Computed values

Task: estimate the r²SCAN result for NaVCl2F4 in C2/m.
Answer: volumetric mass density 2.21 g/cm^3, energy relative to the most stable decomposition products 29 meV per atom and E_coh per atom 3.95 eV atom⁻¹

Q: What does r²SCAN give for KCrTe2 in Fd-3m?
A: The volumetric mass density is 4.92 g/cm^3, the energy relative to the most stable decomposition products is 69 meV per atom and the E_coh per atom is 2.97 eV atom⁻¹.

Q: What does r²SCAN+U give for Na3CrCl6 in P-31c?
A: The volumetric mass density is 2.30 g/cm^3 and the energy relative to the most stable decomposition products is 2 meV per atom.

Task: estimate the r²SCAN+U result for ScVF6 in R-3.
Answer: volumetric mass density 3.10 g/cm^3 and energy relative to the most stable decomposition products 2 meV per atom

Task: estimate the r²SCAN result for ScFe6Ge6 in P6/mmm.
Answer: volumetric mass density 7.53 g/cm^3, energy relative to the most stable decomposition products -13 meV per atom, E_coh per atom 4.46 eV atom⁻¹ and D(E_F) 0.41 per eV per atom

Q: What does r²SCAN give for Rb2Ba(O2)2 in I-42d?
A: The volumetric mass density is 4.30 g/cm^3, the energy relative to the most stable decomposition products is 30 meV per atom and the E_coh per atom is 3.64 eV atom⁻¹.

Q: What does r²SCAN give for Fe3NiAs4 in P21/m?
A: The volumetric mass density is 7.76 g/cm^3, the energy relative to the most stable decomposition products is 32 meV per atom, the E_coh per atom is 3.90 eV atom⁻¹ and the D(E_F) is 0.24 per eV per atom.

Q: What does r²SCAN give for Rb3Nb5O10 in Amm2?
A: The volumetric mass density is 5.49 g/cm^3, the E_coh per atom is 6.03 eV atom⁻¹ and the D(E_F) is 0.307 per eV per atom.

Task: estimate the r²SCAN result for Na4ReN3 in Cc.
Answer: volumetric mass density 4.07 g/cm^3, energy relative to the most stable decomposition products -16 meV per atom and E_coh per atom 3.70 eV atom⁻¹

Task: estimate the r²SCAN+U result for Na3Mn2O5 in P1.
Answer: volumetric mass density 4.10 g/cm^3

Task: estimate the GGA-PBE result for Gd2Y4O9 in C2/m.
Answer: volumetric mass density 6.33 g/cm^3, energy relative to the most stable decomposition products 45 meV per atom and E_coh per atom 6.98 eV atom⁻¹

Task: estimate the HSEsol result for ordered Cs2SbBr1.5Cl4.5 in R3m.
Answer: volumetric mass density 3.81 g/cm^3 and energy relative to the most stable decomposition products 15 meV per atom